{"formula": "Zr3FeO", "sg": "Pm-3m", "xc": "PBEsol+DMFT", "remark": "not the ground state", "maximum long-time d-shell magnetic moment in the paramagnetic phase [μB]": 2.338, "maximum short-time (τ = 0) d-shell moment [μB]": 2.650}
{"formula": "O6 Ru1 Sr2 Ti1", "sg": "I4/m, no. 87", "case": "at 10 GPa", "xc": "PBEsol+DMFT", "maximum long-time d-shell magnetic moment in the paramagnetic phase [μB]": 1.493, "maximum short-time (τ = 0) d-shell moment [μB]": 1.956}
{"formula": "As2 Mo1", "sg": "P-6m2, no. 187", "xc": "PBEsol+DMFT", "maximum long-time d-shell magnetic moment in the paramagnetic phase [μB]": 0.000, "maximum short-time (τ = 0) d-shell moment [μB]": 1.750}
{"formula": "Cs1 H1 Ni1", "sg": "Cmcm, no. 63", "case": "on the lattice of FrNiH", "xc": "PBEsol+DMFT", "maximum long-time d-shell magnetic moment in the paramagnetic phase [μB]": 0.114, "maximum short-time (τ = 0) d-shell moment [μB]": 0.868, "quasi-particle mass in units of the bare band mass": 1.491}
{"formula": "Sn1 V2", "sg": "I4/mmm, no. 139", "case": "+1% biaxial strain in the (100) plane", "xc": "PBEsol+DMFT", "maximum long-time d-shell magnetic moment in the paramagnetic phase [μB]": 0.234, "maximum short-time (τ = 0) d-shell moment [μB]": 1.931, "quasi-particle mass in units of the bare band mass": 1.352}
{"formula": "La2 Ni1 Pt1 Zn4", "sg": "Amm2, no. 38", "case": "on the lattice of La2PtAuZn4", "xc": "PBEsol+DMFT", "maximum long-time d-shell magnetic moment in the paramagnetic phase [μB]": 0.053, "maximum short-time (τ = 0) d-shell moment [μB]": 0.945, "quasi-particle mass in units of the bare band mass": 1.053}
{"formula": "Sn2 Ti1", "sg": "I4/mcm, no. 140", "xc": "PBEsol+DMFT", "maximum long-time d-shell magnetic moment in the paramagnetic phase [μB]": 0.238, "maximum short-time (τ = 0) d-shell moment [μB]": 1.674, "quasi-particle mass in units of the bare band mass": 1.190}
{"formula": "Pt2 S3 Se3 Ti1", "sg": "Cm, no. 8", "case": "-2.25% biaxial strain in the (001) plane, other dimensions held", "xc": "PBEsol+DMFT", "maximum long-time d-shell magnetic moment in the paramagnetic phase [μB]": 0.038, "maximum short-time (τ = 0) d-shell moment [μB]": 1.484}
{"formula": "ZrTi3Te8", "sg": "R-3m", "case": "-1% uniaxial strain along [1-100]", "xc": "PBEsol+DMFT", "maximum long-time d-shell magnetic moment in the paramagnetic phase [μB]": 0.131, "maximum short-time (τ = 0) d-shell moment [μB]": 1.536, "quasi-particle mass in units of the bare band mass": 1.129}
{"formula": "Nb1 Si4 Ti1 W2", "sg": "Pmm2, no. 25", "xc": "PBEsol+DMFT", "maximum long-time d-shell magnetic moment in the paramagnetic phase [μB]": 0.103, "maximum short-time (τ = 0) d-shell moment [μB]": 1.712, "quasi-particle mass in units of the bare band mass": 1.047}
{"formula": "Li3 Nb1 Se1 Te3", "sg": "R3m, no. 160", "xc": "PBEsol+DMFT", "maximum long-time d-shell magnetic moment in the paramagnetic phase [μB]": 0.092, "maximum short-time (τ = 0) d-shell moment [μB]": 1.704}
{"formula": "Al1 Ni5", "sg": "Cmmm, no. 65", "xc": "PBEsol+DMFT", "maximum long-time d-shell magnetic moment in the paramagnetic phase [μB]": 0.189, "maximum short-time (τ = 0) d-shell moment [μB]": 1.020, "quasi-particle mass in units of the bare band mass": 1.828}